TaCo2B4 (P-4m2, #115); r²SCAN; formation enthalpy -0.5 eV/atom
ZnInGaO4 (R3m); r²SCAN+rVV10; formation enthalpy -1.9 eV/atom
TlNbF6 (R-3); r²SCAN; formation enthalpy -3.1 eV/atom
Mn2Ni6H (P-3m1, #164); r²SCAN; formation enthalpy -0.2 eV/atom
Ca3La2N3 (I4/mmm, #139); r²SCAN; formation enthalpy -1.1 eV/atom
Ni6Cd2B (Fm-3m, #225); GGA-PBEsol; formation enthalpy -0.1 eV/atom
Li4GeSe4 (I-42m, #121); HSEsol; formation enthalpy -1.0 eV/atom
FeVO4 (Cmmm, #65); r²SCAN+U; formation enthalpy -1.9 eV/atom; vs experiment: FeVO4 (P-1): formation enthalpy = -277.72 kcal/mol (298 K)